Computed values

r2SCAN meta-GGA gives KSrBiTeO6 [P21] an enthalpy of formation of -1.8 eV per atom.